compound & system & functional & remark & result \\
\hline
densified a-SiO2 & one Ar atom, at one cell's bottleneck, in a ring of 9 Si and 9 O atoms, centred 1.99 Å from the nearest atom of the undisturbed glass, closest contact Ar to O 2.54 Å & rev-vdW-DF2 on r2SCAN+rVV10 geometries & not checked against measurements; the glass is a bond-switching model & activation energy for permeation, from the gas phase to the top of the easiest path through the glass 2.29 eV; Ea for diffusion (highest transition state on the easiest route through the glass vs. the most stable site) 2.17 eV \\
organosilica glass (SiCOH) with Si:CH3 = 3:2 (model composition Si27C18O45H54) & one H2O molecule, at one cell's bottleneck, centred 2 Å from the nearest atom of the undisturbed glass, closest contact H to H 2.08 Å & r2SCAN on r2SCAN+rVV10 geometries & not checked against measurements; the glass is a bond-switching model; a lower path may be missing & activation energy for permeation, from the gas phase to the top of the easiest path through the glass 0.06 eV; Ea for diffusion (highest transition state on the easiest route through the glass vs. the most stable site) 0.49 eV \\
Si46N32C26H28 model of a-SiCN:H at 21 at% H & one Kr atom, at one cell's bottleneck, in a ring of 9 Si, 4 C and 5 N atoms, centred 1.28 Å from the nearest atom of the undisturbed glass, closest contact Kr to H 2.17 Å & PBE0-D3(BJ) on r2SCAN+rVV10 geometries & not checked against measurements; the glass is a bond-switching model & activation energy for permeation, from the gas phase to the top of the easiest path through the glass 3.23 eV; Ea for diffusion (highest transition state on the easiest route through the glass vs. the most stable site) 2.96 eV \\
SiOCN glass (H atomic fraction 11%, model stoichiometry Si40O40N18C10H14) & one HCl molecule & r2SCAN+rVV10 & not checked against measurements; the glass is a bond-switching model; for the intact gas, which may also react with the glass & overall permeation barrier along the optimal minimum-energy path (MEP) through the glass, referenced to the isolated gas species (5-cell median) 1.06 eV; ZPE-corrected permeation barrier (highest point on the lowest-barrier path through the glass, relative to the free gas, median of 5 cells) 1.14 eV; median percolation barrier for diffusion through 5 glass cells, each measured from its deepest site 1.62 eV; E_diff incl. ZPE (top of easiest path through the glass vs. lowest site, median of 5 cells) 1.65 eV \\